Simulation summary

Formula & Space group & Case & Theory & Remark & Result \\
\hline
Cd3HgTe4 & Pmm2 & Al substituting for Cd (site 2 of 2), 1 in 12 & r²SCAN & - & unit-cell parameter a 4.651 Å; lattice constant b 9.245 Å; length of lattice vector c 6.569 Å; mean dopant-site bond length (CN = 4) 2.666 Å; ΔV/V (per-atom volumes) 0.010 % \\
CaY2SnN & P4/mmm & neutral B interstitial, 30-atom cell, from the pure elements & r²SCAN+D3(BJ) & - & energy of formation 1.18 eV \\
BaHfSe₃ & Cmcm & (110) face, 10.0 Å thick layer & optB88-vdW & - & ionization potential (IP) 5.11 eV \\
MoNbS₄ & Cm & 2D slab, 1 ML & r²SCAN+D3(BJ) & - & E_f -1.06 eV per atom \\
BiMg₆O₃₀Ti₁₁ & P1 & - & LDA+U & doubtful & calculated widest DOS gap near the Fermi level E_F 1.645 eV \\
SrCa2ZnN & P4/mmm & neutral Zn vacancy, 30-atom cell & r²SCAN & - & mean radial shift ⟨Δr⟩ of the defect's first neighbours (negative if inward) 0.060 Å; largest atomic shift in the host crystal 0.214 Å \\
Al₅AsPSb₃ & R3m & - & HISS & - & calculated widest DOS gap near the Fermi level E_F 1.368 eV; calculated electronic gap between occupied and empty levels 1.368 eV \\
gamma-titanium aluminide & - & - & BEEF-vdW & - & DOS near E_F (about ±0.4 eV) 0.908 states/eV per atom \\
BaNi₂Si & R3̄m & - & HISS & - & DOS near E_F (about ±0.2 eV) 0.540 states/eV per atom; mean carrier speed at the Fermi energy 5.650 10⁵ m/s \\
AsGaInN & Pmc2₁ & (110) face, 16.4 Å thick layer & HSE06 & - & conduction band minimum below the vacuum level 4.54 eV \\
Ti3Se5 & P-1 & - & PBEsol & - & DOS near E_F (about ±0.4 eV) 0.568 states/eV per atom \\
Ta₂Ti₂Zn & Fmmm & (010) face, 4.3 Å thick layer & PBEsol & - & calculated electronic band gap 0.00 eV \\
HfIr₆Si₄ & P6̄m2 & - & optPBE-vdW & - & DOS near E_F (about ±0.4 eV) 0.388 states/eV per atom \\
Br₂Cl₄Rb₂Zr & C2/m & (010) face, 10.9 Å thick layer & rev-vdW-DF2 & doubtful: it includes the strain energy of another functional's geometry & surface formation energy 0.15 J/m2 \\
Ba2CaAlGaP4 & Cm & - & PET-OMat-S+D3(BJ) (machine-learned potential) & - & K_0 50 GPa \\
Au₂BiIn & Pmmn & Pb-on-In substitution (Pb_In), 1 of 8 replaced & r²SCAN & - & unit-cell parameter a 4.438 Å; lattice constant b 5.559 Å; length of lattice vector c 7.850 Å; mean dopant-site bond length (CN = 6) 2.955 Å; ΔV/V (per-atom volumes) 0.734 % \\
FeHf₄ & I4/m & (100) face, 7.7 Å thick layer & PET-OMat-S (machine-learned potential) & - & surface formation energy 1.65 J/m2 \\
Pt₆RhRu & P4/mmm & neutral Ru on the Rh site (Ru_Rh), 32-atom cell, μ_i = μ_i(pure element) & r²SCAN & - & energy of formation 0.40 eV \\
HfZr2TiN4 & P3m1 & Ta substituting for Zr (site 2 of 2), 1 in 8 & r²SCAN & - & unit-cell parameter a 3.106 Å; length of lattice vector c 10.76 Å; mean dopant-site bond length (CN = 6) 2.208 Å; ΔV/V (per-atom volumes) -0.903 % \\
CoTi & Cmcm & - & r²SCAN+rVV10 & - & volume per atom 12.9 Å3/atom \\
AlB2-type magnesium diboride & - & Cu-on-Mg substitution (Cu_Mg), Cu doping level: 12.5% & PBEsol & - & DOS near E_F (about ±0.4 eV) 0.226 states/eV per atom \\
ordered In₀.₅Al₀.₅Cl₃ & - & 2D slab & TM & - & conduction band minimum below the vacuum level 3.74 eV \\
CaHfN2 & R-3m & Cd substituting for Ca, 1 in 16 & LDA & doubtful: it includes the strain energy of another functional's geometry & substitution energy 3.36 eV \\
Ag₂GeSe₄Zn & I4̄ & Ga-on-Ge substitution (Ga_Ge), 1 of 5 replaced & r²SCAN & - & calculated widest DOS gap near the Fermi level E_F 0.713 eV; calculated electronic gap between occupied and empty levels 0.000 eV \\
Cd2OS & I-42d & (110) surface, 7.7 Å film & HSE06 & - & calculated electronic band gap 2.09 eV \\
Ba₆Ni₅O₁₅ & R32 & - & SOGGA11 & doubtful: it includes the strain energy of another functional's geometry & E_f -1.34 eV per atom \\
S₂Se₆TaW₃ & Pm & I-on-Se substitution (I_Se) (site 5 of 6), 1 of 12 replaced & optB88-vdW & - & DOS near E_F (about ±0.4 eV) 0.320 states/eV per atom \\
As₅Ga₄In₃P₂ & Cm & - & LDA & doubtful: it includes the strain energy of another functional's geometry & E_f -0.26 eV per atom \\
Ca₂Ni₂Zn & Immm & - & rev-vdW-DF2 & - & DOS near E_F (about ±0.2 eV) 0.519 states/eV per atom \\
Br₆GeMn₂ & C2/m & - & HISS & doubtful: differences from other cells or methods may come from unequal k-meshes, smearings or other settings & average electron effective mass 0.59 m0 \\
Mn₃O₈Te & P2 & neutral native O interstitial (Oᵢ), cell size N_atoms = 24 & r²SCAN & - & largest atomic shift in the host crystal 0.720 Å \\
BC₅Si₄Ti₁₀ & P2/m & - & HSE06 & - & DOS near E_F (about ±0.4 eV) 0.262 states/eV per atom \\